Relaxed structures from a DFT study of interstitial H in Bi3SbTe6 (R-3m)

They can include metastable forms and reference structures, such as a clean host or a free molecule. Learned potentials proposed many of the starting structures, and made any amorphous part.

A periodic cell (Bi18HSb6Te36, charge -1), relaxed in r2SCAN+rVV10:
61
Lattice="-4.3691 -2.5225 -10.4233 8.7383 5.045 -10.4233 0 -15.1351 0" pbc="T T T"
Te 4.389 -5.039 -20.783
Sb 4.306 -7.619 -18.868
Bi 4.382 0.022 -18.739
Te 2.118 -13.88 -17.057
Te 4.374 -10.019 -17.054
Te 2.26 -6.357 -17.059
Te 4.374 -2.454 -16.991
H 4.338 -7.602 -15.182
Te 4.373 -12.595 -14.177
Te 1.853 -9.025 -14.221
Te 6.866 -8.987 -14.244
Te 0.022 -5.065 -14.172
Te 4.397 -4.711 -14.247
Te -0.009 -12.715 -14.1
Te 2.134 -1.217 -14.104
Te 6.621 -1.201 -14.112
Sb 4.374 -7.574 -13.451
Bi -2.212 -11.377 -12.401
Bi 2.184 -11.393 -12.374
Bi -0.031 -7.562 -12.37
Bi -2.129 -3.801 -12.393
Bi 2.185 -3.758 -12.384
Bi 6.612 -3.756 -12.39
Sb 0.021 -0.004 -12.392
Bi 4.391 0.046 -12.395
Bi 6.585 3.757 -12.383
Te -4.347 -17.632 -10.374
Te -2.159 -13.877 -10.359
Te -0.036 -10.123 -10.368
Te 4.364 -10.097 -10.374
Te 2.185 -6.324 -10.378
Te 6.556 -6.318 -10.382
Te 0.005 -2.534 -10.352
Te 4.413 -2.53 -10.376
Te 6.555 1.256 -10.35
Te -2.199 -6.295 -10.344
Te 2.199 1.234 -10.343
Sb 4.361 -12.544 -8.425
Bi 2.166 -8.849 -8.387
Sb 0.065 -5.105 -8.428
Bi -0.013 -12.64 -8.285
Bi -2.205 -8.844 -8.288
Bi 6.533 -8.822 -8.342
Bi 4.372 -5.084 -8.345
Bi -2.167 -1.294 -8.288
Bi 2.219 -1.273 -8.32
Bi 6.545 -1.246 -8.289
Te -2.231 -11.388 -6.611
Te 2.256 -11.382 -6.634
Te 4.315 -7.613 -6.615
Te 0.013 -7.511 -6.636
Te -2.11 -3.825 -6.612
Te 2.151 -3.848 -6.64
Te 0.072 -0.048 -6.567
Te 4.382 0.068 -6.613
Te 0.002 -10.104 -3.773
Te 2.098 -6.276 -3.674
Te 0.02 -2.602 -3.683
Te 2.282 1.275 -3.687
Bi 0.063 -12.594 -1.968
Sb 0.011 -5.039 -1.969

A periodic cell (Bi18HSb6Te36, charge +1), relaxed in HSE06:
61
Lattice="-4.3691 -2.5225 -10.4233 8.7383 5.045 -10.4233 0 -15.1351 0" pbc="T T T"
Te 4.379 -5.044 -20.786
Sb 4.378 -7.285 -19.009
Bi 4.373 -0.038 -18.797
Te 4.376 -10.053 -17.137
Te 2.273 -6.316 -17.147
Te 2.133 1.193 -17.115
Te 4.377 -2.525 -17.026
H 4.39 -11.231 -15.875
Te 0.03 -5.061 -14.192
Te 4.394 -5.134 -14.15
Te 0.019 -12.701 -14.142
Te 2.271 -8.814 -14.131
Te 6.509 -8.818 -14.133
Te 2.15 -1.254 -14.116
Te 6.618 -1.246 -14.137
Te 4.398 2.439 -14.107
Bi -2.143 -11.384 -12.474
Bi 2.214 -3.816 -12.458
Bi 6.589 -3.83 -12.477
Bi 2.213 -11.365 -12.438
Bi 0.039 -7.56 -12.431
Sb 4.411 -7.573 -12.445
Bi -2.111 -3.781 -12.441
Sb 0.034 -0.009 -12.439
Bi 6.562 3.789 -12.415
Bi 4.4 -0.088 -12.348
Te -2.168 -13.882 -10.424
Te 0.01 -10.103 -10.406
Te 4.381 -10.108 -10.41
Te -2.163 -6.318 -10.417
Te 2.206 -6.329 -10.408
Te 6.577 -6.313 -10.417
Te 4.4 -2.563 -10.403
Te -4.348 -2.546 -10.404
Te 0.031 -2.547 -10.411
Te 2.196 1.24 -10.402
Te 6.573 1.244 -10.41
Bi -0.003 -12.635 -8.376
Bi 6.514 -8.899 -8.392
Bi 2.186 -8.846 -8.363
Sb 0.019 -5.067 -8.412
Bi -2.126 -1.32 -8.397
Bi 2.186 -1.277 -8.352
Sb 4.355 2.498 -8.396
Bi -2.149 -8.771 -8.333
Bi 4.377 -5.106 -8.348
Bi 6.527 -1.217 -8.333
Te -2.237 -11.351 -6.724
Te 2.253 -11.407 -6.686
Te 0.039 -7.493 -6.655
Te -2.096 -3.842 -6.704
Te 2.145 -3.841 -6.685
Te 4.365 0.075 -6.651
Te 4.38 -7.604 -6.619
Te 0.014 -0.024 -6.632
Te 0.033 -10.125 -3.777
Te 2.158 -6.288 -3.733
Te 0.019 -2.583 -3.736
Te 2.267 1.281 -3.714
Sb 0.037 -4.977 -2.135
Bi 0.037 -12.612 -2.011

A periodic cell (Bi18HSb6Te36, net moment 1 μB), relaxed in HSE06:
61
Lattice="-4.3691 -2.5225 -10.4233 8.7383 5.045 -10.4233 0 -15.1351 0" pbc="T T T"
Te 4.367 -12.601 -20.836
Sb 4.348 -7.571 -18.821
Bi 4.352 0.011 -18.767
Te 2.097 -13.881 -17.112
Te 4.358 -10.006 -17.117
Te 2.248 -6.322 -17.127
Te 4.361 -2.516 -17.05
Te 6.926 -9.024 -14.447
Te 4.374 -12.59 -14.215
Te 0.002 -5.031 -14.19
Te 2.143 -1.209 -14.151
Te 6.625 -1.218 -14.154
Te 0.013 -12.669 -14.136
Te 2.206 -8.737 -14.084
Te 4.333 -5.081 -14.106
H 5.565 -8.217 -13.384
Bi -2.176 -11.358 -12.454
Bi 6.592 -3.784 -12.466
Bi 2.168 -3.723 -12.462
Bi 4.405 0.042 -12.461
Bi 6.607 3.764 -12.5
Sb 0.034 -15.106 -12.426
Bi 2.221 -11.321 -12.443
Bi -0.051 -7.532 -12.441
Bi -2.144 -3.776 -12.424
Sb 4.16 -7.413 -12.281
Te -2.18 -13.877 -10.435
Te 2.202 -13.855 -10.422
Te -4.36 -10.093 -10.413
Te -0.005 -10.081 -10.41
Te 4.367 -10.037 -10.434
Te -2.211 -6.285 -10.387
Te 6.555 -6.316 -10.445
Te -0.017 -2.508 -10.408
Te 4.404 -2.524 -10.447
Te 6.558 1.287 -10.426
Te 2.025 -6.21 -10.298
Bi -0.006 -12.636 -8.394
Sb 4.354 -12.593 -8.403
Bi -2.22 -8.831 -8.365
Bi 2.167 -8.82 -8.366
Bi 6.518 -8.813 -8.388
Bi 4.366 -5.062 -8.376
Bi -2.207 -1.273 -8.361
Bi 2.202 -1.268 -8.436
Bi 6.567 -1.246 -8.395
Sb -0.033 -5.044 -8.349
Te -2.247 -11.401 -6.69
Te 2.233 -11.381 -6.696
Te -0.021 -7.493 -6.662
Te 2.144 -3.802 -6.703
Te 0.06 -0.034 -6.683
Te 4.382 0.091 -6.726
Te 4.355 -7.556 -6.631
Te -2.22 -3.76 -6.615
Te 0.027 -10.089 -3.801
Te 2.123 -6.266 -3.721
Te 0.023 -2.618 -3.7
Te 2.312 1.293 -3.714
Bi 0.081 -12.616 -2.085
Sb 0.01 -5.046 -1.999

A periodic cell (Bi18HSb6Te36, charge -1), relaxed in HSE06:
61
Lattice="-4.3691 -2.5225 -10.4233 8.7383 5.045 -10.4233 0 -15.1351 0" pbc="T T T"
Sb 4.354 -7.573 -18.876
Bi 4.303 -0.01 -18.884
Te 2.078 -13.892 -17.186
Te 4.348 -10.002 -17.192
Te 2.278 -6.339 -17.198
Te 4.363 -2.514 -17.117
Te -0.009 -12.677 -14.21
Te 4.306 -12.57 -14.247
Te 2.227 -8.756 -14.178
Te 6.486 -8.79 -14.21
Te 4.351 -5.113 -14.183
Te 0.051 -5.006 -14.201
Te 2.108 -1.228 -14.185
Te 6.595 -1.226 -14.212
Bi 6.57 -3.764 -12.554
Bi 4.385 0.019 -12.553
Bi -2.166 -11.37 -12.547
Bi 2.153 -11.342 -12.525
Bi 6.538 -11.311 -12.548
Bi 0.001 -7.532 -12.494
Bi -2.162 -3.785 -12.497
Bi 2.2 -3.763 -12.454
Sb 4.308 -7.508 -12.412
Sb 0.013 -0.068 -12.413
Te -2.184 -13.871 -10.491
Te 2.172 -13.844 -10.503
Te -0.04 -10.082 -10.473
Te 4.364 -10.077 -10.491
Te -2.204 -6.307 -10.477
Te 2.201 -6.3 -10.482
Te 6.566 -6.316 -10.503
Te 0.004 -2.496 -10.484
Te 4.401 -2.495 -10.483
Te 6.53 1.262 -10.488
Bi -2.227 -16.373 -8.465
Bi -0.024 -12.657 -8.465
Sb 4.346 -12.608 -8.451
Bi -2.236 -8.864 -8.46
Bi 2.177 -8.861 -8.466
Bi 6.495 -8.81 -8.467
Bi 4.402 -5.043 -8.478
Bi 2.193 -1.222 -8.478
Bi 6.577 -1.236 -8.463
Sb -0.013 -5.041 -7.389
Te -2.263 -11.418 -6.761
Te 2.24 -11.397 -6.768
Te 4.375 0.111 -6.773
Te 4.345 -7.548 -6.712
Te -0.005 -0.017 -6.713
Te -0.029 -7.899 -6.615
Te -2.499 -3.628 -6.614
Te 2.509 -3.589 -6.643
H 0.032 -5.012 -5.672
Te -0.002 -10.15 -3.825
Te 2.111 -6.258 -3.755
Te -0.003 -2.596 -3.757
Te 2.259 1.276 -3.756
Bi -0.016 -12.629 -2.103
Sb 0.071 -4.993 -1.974
Te -0.019 -7.571 -0.064
Te -0.022 -0.024 -0.052

A periodic cell (Bi18HSb6Te36, charge -1), relaxed in HSE06:
61
Lattice="-4.3691 -2.5225 -10.4233 8.7383 5.045 -10.4233 0 -15.1351 0" pbc="T T T"
Sb 4.368 -7.616 -18.874
Bi 4.279 0.001 -18.764
Te 2.284 -6.339 -17.151
Te 4.363 -10.02 -17.143
Te 4.404 -2.524 -17.064
Te 2.198 1.268 -17.023
Te 4.434 2.56 -14.261
Te 0.007 -12.649 -14.235
Te 2.268 -8.739 -14.161
Te 0.01 -5.068 -14.169
Te 2.156 -1.238 -14.234
Te 6.673 -1.233 -14.162
Te 6.491 -8.785 -14.119
Te 4.387 -5.103 -14.128
Bi 2.234 -11.361 -12.53
Bi -2.161 -11.334 -12.479
Bi 2.211 -3.773 -12.48
Bi -2.163 -3.742 -12.479
Sb 0.084 0.05 -12.543
Bi 4.385 0.048 -12.531
Bi 0 -7.572 -12.434
Sb 4.379 -7.625 -12.388
Bi 6.55 -3.781 -12.433
Bi 6.552 3.783 -12.43
Te 2.099 1.212 -10.755
Te 4.351 -10.094 -10.452
Te 6.541 1.246 -10.452
Te -2.127 -13.865 -10.414
Te -4.348 -10.085 -10.416
Te 0.041 -10.124 -10.407
Te -2.173 -6.291 -10.414
Te 2.199 -6.291 -10.416
Te 6.573 -6.304 -10.414
Te -4.364 -2.519 -10.417
Te 0.036 -2.477 -10.414
Te 4.36 -2.47 -10.407
Sb -0.044 -5.021 -8.45
Bi -2.173 -8.806 -8.434
Bi 2.195 -8.785 -8.384
Bi 4.396 -5.044 -8.435
Bi -2.2 -1.27 -8.408
Bi 6.597 -1.273 -8.385
Bi -0.017 -12.629 -8.274
Bi 6.508 -8.907 -8.339
Bi 2.16 -1.268 -8.273
H 2.366 1.365 -8.004
Sb 3.889 2.246 -8.036
Te -2.232 -11.389 -6.719
Te 0.019 -7.467 -6.728
Te -2.127 -3.822 -6.72
Te 2.128 -3.806 -6.719
Te 4.383 -7.533 -6.641
Te -0.064 -0.035 -6.568
Te 2.121 -11.218 -6.459
Te 4.451 -0.121 -6.459
Te 2.142 1.237 -3.833
Te -0.012 -10.071 -3.745
Te 2.142 -6.264 -3.705
Te 0.008 -2.598 -3.695
Bi 0.045 -12.615 -2.057
Sb -0.044 -5.008 -1.967

A periodic cell (Bi18HSb6Te36, charge +1), relaxed in DD-RSH-CAM:
61
Lattice="-4.3691 -2.5225 -10.4233 8.7383 5.045 -10.4233 0 -15.1351 0" pbc="T T T"
Te 4.381 -5.047 -20.79
Sb 4.374 -7.321 -19
Bi 4.373 -0.028 -18.781
Te 4.375 -10.033 -17.089
Te 2.279 -6.325 -17.117
Te 2.127 1.194 -17.086
Te 4.378 -2.53 -17.009
H 4.391 -11.243 -15.82
Te 0.023 -12.705 -14.172
Te 2.28 -8.808 -14.159
Te 6.501 -8.811 -14.169
Te 0.026 -5.062 -14.223
Te 4.391 -5.139 -14.181
Te 6.622 -1.244 -14.157
Te 4.403 2.452 -14.155
Te 2.143 -1.253 -14.148
Bi -2.136 -11.377 -12.488
Bi 2.211 -11.36 -12.453
Bi -2.122 -3.78 -12.458
Bi 2.212 -3.816 -12.474
Bi 6.588 -3.828 -12.491
Bi 0.036 -7.568 -12.444
Sb 4.409 -7.568 -12.447
Bi 4.396 -0.103 -12.355
Sb 0.04 -0.006 -12.444
Bi 6.574 3.796 -12.437
Te -2.166 -13.883 -10.421
Te 0.016 -10.104 -10.41
Te 4.382 -10.102 -10.411
Te -2.166 -6.319 -10.419
Te 2.207 -6.326 -10.409
Te 6.577 -6.314 -10.414
Te 4.399 -2.564 -10.413
Te -4.349 -2.544 -10.406
Te 0.027 -2.541 -10.408
Te 2.197 1.244 -10.403
Te 6.575 1.245 -10.414
Bi 0.002 -12.629 -8.362
Bi 6.53 -8.892 -8.374
Bi 2.178 -8.85 -8.354
Sb 0.013 -5.067 -8.409
Bi -2.143 -1.314 -8.375
Sb 4.355 2.499 -8.397
Bi -2.146 -8.782 -8.327
Bi 4.378 -5.11 -8.328
Bi 2.19 -1.274 -8.344
Bi 6.527 -1.228 -8.327
Te -2.242 -11.362 -6.699
Te 2.265 -11.405 -6.658
Te -2.092 -3.843 -6.673
Te 2.139 -3.841 -6.661
Te 4.378 -7.608 -6.59
Te 0.038 -7.488 -6.631
Te 0.013 -0.021 -6.605
Te 4.368 0.084 -6.628
Te 0.036 -10.124 -3.805
Te 2.151 -6.286 -3.757
Te 0.016 -2.59 -3.766
Te 2.273 1.285 -3.741
Sb 0.038 -4.977 -2.12
Bi 0.036 -12.619 -2.028

A periodic cell (Bi18HSb6Te36, net moment 1 μB), relaxed in DD-RSH-CAM:
61
Lattice="-4.3691 -2.5225 -10.4233 8.7383 5.045 -10.4233 0 -15.1351 0" pbc="T T T"
Te 4.367 -12.602 -20.836
Sb 4.35 -7.57 -18.815
Bi 4.351 0.009 -18.757
Te 2.099 -13.88 -17.085
Te 4.359 -10.008 -17.089
Te 2.247 -6.322 -17.098
Te 4.362 -2.516 -17.017
Te 6.909 -9.014 -14.477
Te 4.374 -12.592 -14.251
Te 0.013 -12.669 -14.162
Te 0.003 -5.032 -14.225
Te 2.145 -1.211 -14.179
Te 6.623 -1.22 -14.184
Te 2.213 -8.74 -14.111
Te 4.339 -5.089 -14.135
H 5.561 -8.216 -13.389
Bi -2.177 -11.357 -12.466
Bi 2.222 -11.323 -12.454
Bi -0.048 -7.532 -12.453
Bi 6.593 -3.783 -12.478
Bi 2.171 -3.728 -12.474
Bi 4.404 0.042 -12.472
Bi 6.6 3.769 -12.51
Sb 0.033 -15.107 -12.431
Bi -2.144 -3.777 -12.435
Sb 4.164 -7.417 -12.281
Te -2.181 -13.878 -10.436
Te 2.202 -13.856 -10.422
Te -4.36 -10.092 -10.413
Te -0.004 -10.081 -10.411
Te 4.366 -10.038 -10.432
Te -2.21 -6.287 -10.389
Te 6.556 -6.315 -10.443
Te -0.014 -2.509 -10.41
Te 4.405 -2.525 -10.447
Te 6.558 1.288 -10.426
Te 2.028 -6.211 -10.299
Bi -2.205 -16.406 -8.351
Bi -0.006 -12.637 -8.383
Sb 4.354 -12.593 -8.399
Bi -2.219 -8.831 -8.354
Bi 2.167 -8.817 -8.355
Bi 6.517 -8.812 -8.377
Bi 4.365 -5.062 -8.365
Bi 2.205 -1.268 -8.428
Bi 6.568 -1.246 -8.383
Sb -0.035 -5.04 -8.341
Te -2.244 -11.4 -6.659
Te 2.231 -11.379 -6.669
Te 2.146 -3.8 -6.674
Te 4.382 0.091 -6.699
Te 4.355 -7.555 -6.597
Te -0.023 -7.491 -6.631
Te -2.219 -3.762 -6.586
Te 0.062 -0.034 -6.647
Te 0.026 -10.089 -3.835
Te 2.125 -6.266 -3.749
Te 0.021 -2.615 -3.725
Te 2.309 1.292 -3.74
Bi 0.076 -12.615 -2.097
Sb 0.009 -5.046 -2.005

A periodic cell (Bi18HSb6Te36, charge -1), relaxed in DD-RSH-CAM:
61
Lattice="-4.3691 -2.5225 -10.4233 8.7383 5.045 -10.4233 0 -15.1351 0" pbc="T T T"
Sb 4.355 -7.574 -18.873
Bi 4.305 -0.013 -18.875
Te 2.08 -13.892 -17.161
Te 4.351 -10.004 -17.166
Te 2.279 -6.34 -17.173
Te 4.363 -2.514 -17.085
Te 4.304 -12.57 -14.277
Te -0.01 -12.681 -14.236
Te 2.226 -8.757 -14.204
Te 6.481 -8.789 -14.236
Te 4.352 -5.115 -14.21
Te 0.055 -5.004 -14.229
Te 2.107 -1.226 -14.212
Te 6.598 -1.225 -14.235
Bi -2.169 -11.368 -12.558
Bi 6.538 -11.315 -12.559
Bi 6.569 -3.767 -12.563
Bi 4.382 0.02 -12.562
Bi 2.153 -11.339 -12.533
Bi -0.001 -7.532 -12.505
Bi -2.163 -3.787 -12.508
Bi 2.205 -3.761 -12.463
Sb 4.311 -7.509 -12.419
Sb 0.013 -0.065 -12.42
Te -2.185 -13.87 -10.492
Te 2.173 -13.844 -10.502
Te -0.042 -10.082 -10.473
Te 4.363 -10.078 -10.491
Te -2.199 -6.303 -10.477
Te 2.196 -6.296 -10.482
Te 6.567 -6.316 -10.502
Te 0.005 -2.503 -10.483
Te 4.402 -2.494 -10.481
Te 6.528 1.264 -10.487
Bi -2.223 -16.374 -8.458
Bi -0.022 -12.654 -8.451
Bi -2.237 -8.861 -8.451
Bi 2.178 -8.858 -8.458
Bi 6.499 -8.811 -8.453
Bi 4.401 -5.045 -8.47
Bi 2.191 -1.222 -8.47
Sb 4.346 -12.607 -8.448
Bi 6.574 -1.238 -8.448
Sb -0.012 -5.04 -7.389
Te -2.261 -11.415 -6.736
Te 2.239 -11.395 -6.742
Te 4.346 -7.549 -6.681
Te -0.005 -0.016 -6.681
Te 4.376 0.112 -6.748
Te -0.028 -7.898 -6.59
Te -2.498 -3.627 -6.59
Te 2.51 -3.588 -6.621
H 0.034 -5.011 -5.672
Te -0.003 -10.152 -3.855
Te 2.106 -6.258 -3.78
Te -0.007 -2.6 -3.782
Te 2.258 1.276 -3.783
Bi -0.014 -12.631 -2.111
Sb 0.066 -4.996 -1.979
Te -0.018 -7.574 -0.062
Te -0.022 -0.025 -0.051

A periodic cell (Bi18HSb6Te36, charge -1), relaxed in DD-RSH-CAM:
61
Lattice="-4.3691 -2.5225 -10.4233 8.7383 5.045 -10.4233 0 -15.1351 0" pbc="T T T"
Sb 4.368 -7.613 -18.868
Bi 4.281 -0.006 -18.758
Te 4.362 -10.019 -17.118
Te 2.283 -6.338 -17.125
Te 4.405 -2.528 -17.033
Te 2.181 1.259 -17.002
Te 0.002 -12.649 -14.261
Te 2.154 -1.241 -14.26
Te 4.434 2.56 -14.293
Te 2.266 -8.742 -14.188
Te 0.01 -5.072 -14.197
Te 4.385 -5.109 -14.153
Te 6.669 -1.234 -14.189
Te 6.49 -8.784 -14.144
Bi 2.233 -11.362 -12.542
Bi -2.162 -11.335 -12.488
Bi 2.21 -3.773 -12.488
Bi -2.161 -3.746 -12.485
Sb 0.075 0.044 -12.549
Bi 4.384 0.048 -12.542
Bi 0.002 -7.576 -12.442
Sb 4.38 -7.621 -12.392
Bi 6.548 -3.777 -12.442
Bi 6.553 3.783 -12.441
Te 2.104 1.215 -10.753
Te -2.128 -13.864 -10.414
Te -4.349 -10.085 -10.418
Te 0.041 -10.127 -10.406
Te 4.35 -10.1 -10.448
Te -2.178 -6.289 -10.415
Te 2.198 -6.291 -10.418
Te 6.572 -6.309 -10.415
Te -4.366 -2.52 -10.417
Te 0.036 -2.478 -10.413
Te 4.357 -2.468 -10.406
Te 6.535 1.248 -10.449
Bi -2.17 -8.811 -8.42
Bi 2.195 -8.788 -8.376
Sb -0.04 -5.022 -8.444
Bi 4.392 -5.04 -8.42
Bi -2.202 -1.271 -8.397
Bi 6.595 -1.272 -8.377
Bi 0.002 -12.639 -8.265
Bi 6.504 -8.901 -8.333
Bi 2.162 -1.246 -8.263
H 2.376 1.371 -8.007
Sb 3.909 2.256 -8.036
Te -2.227 -11.391 -6.698
Te 0.02 -7.468 -6.701
Te -2.127 -3.824 -6.696
Te 2.128 -3.801 -6.698
Te 4.381 -7.531 -6.61
Te -0.068 -0.038 -6.531
Te 2.129 -11.213 -6.437
Te 4.46 -0.117 -6.436
Te 2.15 1.241 -3.856
Te -0.016 -10.069 -3.773
Te 2.136 -6.262 -3.73
Te 0.008 -2.599 -3.72
Bi 0.043 -12.612 -2.063
Sb -0.041 -5.008 -1.971
